Calculated properties

compound  space group  case  theory  remark  result
cubic RuAl  Pm-3m, No. 221  B atoms randomly occupying interstitial sites, 6.1 defects per 100 lattice sites, static lattice, directionally averaged  LDA + Kubo-Greenwood on PBEsol geometries  not checked against measurements  ρ_0 18.8 micro-ohm cm; residual electrical resistivity normalized by defect concentration 3.1 μΩ cm per % of sites
amorphous phase of Ni36Al54N10  -  generated by the melt-quench method, ionic motion neglected  r2SCAN + Kubo-Greenwood on PBEsol geometries  this method missed its lab check on glasses; a learned potential made the glass  ρ_res 195 micro-ohm cm
W  Im-3m  randomly placed Mg atoms on W sites, 12.0 per 100 lattice sites, atoms at rest, averaged over directions  r2SCAN + Kubo-Greenwood on PBEsol geometries  spin-orbit coupling, which is left out, would probably raise it  ρ_0 78.5 micro-ohm cm; residual electrical resistivity normalized by defect concentration 6.5 μΩ cm per % of sites
cubic NiAl  Pm-3m, No. 221  randomly distributed substitutional B on Al sites, mean over directions with stationary atoms, defect-to-lattice-site ratio 6.1:100, or 12% of the aluminum positions  r2SCAN + Kubo-Greenwood on PBEsol geometries  many defects may have changed form on relaxing  ρ_0 37.2 micro-ohm cm; residual electrical resistivity normalized by defect concentration 6.1 μΩ cm per % of sites
Mo  Im-3m  randomly placed Pd atoms on Mo sites, 12.0 per 100 lattice sites, atoms at rest, averaged over directions  r2SCAN + Kubo-Greenwood on PBEsol geometries  -  ρ_0 56.7 micro-ohm cm; residual electrical resistivity normalized by defect concentration 4.7 μΩ cm per % of sites
Cu2Al3  P-3m1  randomly placed Al vacancies, 6.0 per 100 lattice sites, or 10% of the Al sites, atoms at rest, averaged over directions  r2SCAN + Kubo-Greenwood on PBEsol geometries  over 15% unsure, as the sampled cells differ  ρ_0 38.4 micro-ohm cm; residual electrical resistivity normalized by defect concentration 6.4 μΩ cm per % of sites